DFT results

| compound | symmetry | case | functional | remark | magnetic moment [μB per atom] |
|---|---|---|---|---|---|
| CuCrTe4 | P2/m, no. 10 | - | r²SCAN+rVV10 | - | 0.5 |
| HgCrF6 | R-3 | - | hybrid DFT (HSE06) | - | 0.2 |
| Cu4NiCo | P4/mmm, no. 123 | - | DFT (r2SCAN) | - | 0.3 |
| HgMnMg2Te4 | P3m1, no. 156 | - | DFT-PBEsol | not the ground state | 0.6 |
| FePt2Zn | P4/mmm | - | LDA (VWN) | - | 0.9 |
| Ga2FeTe4 | P-42m, no. 111 | -3.6% uniaxial strain along [001] | hybrid DFT (HSE06) | not the ground state | 0.6 |
| rutile molybdenum(IV) oxide | - | - | DFT-PBEsol | - | 0.6 |
| Co2TaMg | P4/mmm, no. 123 | - | hybrid DFT (HSE06) | - | 0.5 |
| MoN2F4 | P-1, no. 2 | at 4 GPa | r²SCAN+rVV10 | - | 0.3 |
| GdHBr2 | P6_3/mmc, no. 194 | on the lattice of ErHBr2 | HSE06+D3(BJ) | - | 1.8 |
| VTiZr2N4 | I4/mmm, no. 139 | - | DFT-PBEsol | not the ground state | 0.1 |
| V3S5Se | P3m1, no. 156 | - | r²SCAN+D3(BJ) | - | 0.3 |
| VS2 | R-3m | - | TM | - | 0.2 |
| SnAg2CoTe4 | I-42m, no. 121 | - | DFT-PBEsol | not the ground state | 0.2 |
| MnPd | P4/mmm | - | mBEEF | - | 0.0 |
| Fe2Pb2OS2F2 | I4/mmm, no. 139 | at 2 GPa | AM05 | - | 0.9 |
| In2CuSc3 | P4/mmm, no. 123 | - | DFT (r2SCAN) | - | 0.1 |
| InRh2Fe | P4/mmm, no. 123 | -4.5% uniaxial strain along [100], other dimensions held | hybrid DFT (HSE06) | - | 1.3 |
| Al3Mn5 | Im-3m, no. 229 | - | hybrid DFT (HSE06) | - | 2.5 |
| CuAgAsO4 | I-4, no. 82 | - | DFT-PBEsol | - | 0.1 |
| CdTi2 | P6_3/mmc, no. 194 | - | DFT-PBEsol | - | 0.5 |
| AgCoPd2As2 | P-4m2 | on the lattice of RhCoPd2As2 | DFT-PBEsol | - | 0.1 |
| ZrPtCoZn | I-4m2 | - | MS-B86bl | - | 0.3 |
| MoRb2F4Br2 | I4/mmm, no. 139 | - | BEEF-vdW | - | 0.2 |
| Rb2VCl3F | Immm | +1.6% uniaxial strain along [001] | r²SCAN+D3(BJ) | not the ground state | 0.4 |
| RhOsFeGe | F-43m, no. 216 | - | LDA (VWN) | - | 0.9 |
| AgTi3Mg2 | P4/mmm, no. 123 | - | vdW-DF2 | - | 0.2 |
| VSe | P63/mmc | -1.6% biaxial strain in the (0001) plane | LDA+SOC | not the ground state | 1.1 |
| NbWTiO9 | P3m1 | - | hybrid DFT (HSE06) | - | 0.2 |
| Sr2LaFe3O9 | P-3m1 | - | DFT (r2SCAN) | - | 0.8 |
| Fe2Al3 | P-3m1 | - | OFR2 | - | 0.0 |
| NiSnF6 | R-3 | at 2.5 GPa | PBEsol+U | - | 0.2 |